Computed values

Compound; Symmetry; System; Method; Calculated energy band gap [eV]
AgAu2Nb (11-20) surface; R3m; slab thickness = 5.8 Å; HSE06; 0.00
NiCoW2; C2/m; -; HISS; 0.00